DFT results

A full inhibitor layer of FC6H4NH2 (bound by FC6H4NH2 → C6H5NF* + ½ H2) on bare W(110) (1.48 nm² cell, 2.7 molecules per nm²) was studied in r²SCAN+rVV10, where its average N-W bond length to the surface equals 2.19 angstrom, its average C-W bond length to the surface equals 2.40 angstrom, its mean net Bader charge of the largest adsorbed fragment per molecule equals -1.65 e and its Δμ_z of the cell relative to the uninhibited surface, with z along the outward normal and positive meaning positive end outward equals 0.93 e Å.